DFT results

amorphous InGaZnO4 (cooled at 3 K/ps), O atom (bonded to 1 In and 2 Ga; 2.68 Å from the defect) at interstitial H (charge -1; as H on metal; nearest metals In at 1.8 Å, Ga at 1.9 Å, Ga at 2.5 Å, Ga at 2.8 Å and In at 3.8 Å) by r2SCAN (remark: such values missed their lab check; a learned potential made the glass; usually not the lowest form at this charge; includes a lasting rearrangement of the glass) => quadrupole coupling C_Q of ¹⁷O 5.27 MHz, field-gradient asymmetry η 0.74